{"compound": "CsO4Br", "space_group": "F-43m, no. 216", "method": "GGA-PBEsol", "mean electronic relative permittivity": 2.377, "long-wavelength refractive index (mean over directions)": 1.542, "birefringence (extraordinary less ordinary index)": 0.000, "lowest optical phonon at the zone centre (negative if imaginary) [cm⁻¹]": -46.70}
{"compound": "ordered FeAl1.5Ga0.5", "space_group": "C2, no. 5", "system": "(001)-plane biaxial strain: -1%", "method": "GGA-PBEsol", "lowest optical phonon at the zone centre (negative if imaginary) [cm⁻¹]": 116.3}
{"compound": "Pb3Sn2SeTe4", "space_group": "R-3m, no. 166", "system": "(11-20)-plane biaxial strain: +1.6%", "method": "HSE", "volume [Å³ per atom]": 33.2}
{"compound": "ordered Mo0.5W0.5NbS2Se2", "space_group": "Pmm2, no. 25", "method": "rVV10", "remark": "doubtful: the cell and its end members may not have kept one structure", "energy of mixing from MoNbS2Se2 and WNbS2Se2 in the P-6m2 structure [meV/atom]": -0.808}
{"compound": "NiAuCu2", "space_group": "R3m, no. 160", "method": "EAM (force field)", "remark": "without LO-TO splitting", "highest zone-center phonon [cm⁻¹]": 249}
{"compound": "Cd2BiSbO6", "space_group": "R-3, no. 148", "method": "r²SCAN", "volume [Å³ per atom]": 13.7}
{"compound": "CsGaS2-mC16", "method": "r2SCAN+SOC", "computed band gap [eV]": 3.76}
{"compound": "CsRbV2As4", "space_group": "F-43m", "method": "PBEsol+DMFT", "largest lasting moment of a d shell in the paramagnet [μB]": 0.282, "largest instantaneous moment of a d shell [μB]": 1.862, "mass enhancement of the quasiparticles": 1.282}
{"compound": "GaAlTe3", "space_group": "R32, no. 155", "method": "r²SCAN", "remark": "without LO-TO splitting", "highest zone-center phonon [cm⁻¹]": 258}
{"compound": "Pb5SnS5Te", "space_group": "P3m1, no. 156", "method": "optB88-vdW", "volume [Å³ per atom]": 30.2}
{"compound": "Y3Rh2Ag", "space_group": "P4/mmm", "method": "MACE-MPA-0 (machine-learned potential)", "volume [Å³ per atom]": 21.8}
{"compound": "AgPbF6", "space_group": "P-1", "system": "on the lattice of AgSnF6", "method": "MACE-MPA-0 (machine-learned potential)", "lowest optical phonon at the zone centre (negative if imaginary) [cm⁻¹]": 86.44}